Computed values

transition-state theory on HSE06-D3(BJ)//r2SCAN+rVV10 predicts that the reaction O-H* + Ru(dmbd)(CO)3 → O-Ru(CO)3(dmbd·H)* (Ru(dmbd)(CO)3 = tricarbonyl(2,3-dimethylbutadiene)ruthenium) at a full inhibitor layer of (dimethylamino)trimethylsilane (bound by SiMe3(NMe2) + H* → SiC3H9* + C2H7N; 2.8 per nm²), less one molecule per cell, on a-SiO2 slab with 4.1 surface OH per nm² (cell footprint 1.45 nm², gas pressure set to 10 Pa) (remark: not checked against measurements; one patch of a glass that a learned potential made; the product can fall back, so it assumes a further step that takes 1 s; the slab has a lower form; with estimated vibrations) has a log10 of the net rate per site in s⁻¹ at 150 °C, for this reaction in the absence of competing ones of -22.8, a log10 of the net rate per site in s⁻¹ at 250 °C, for this reaction in the absence of competing ones of -21.4 and a log10 of the net rate per site in s⁻¹ at 350 °C, for this reaction in the absence of competing ones of -20.6.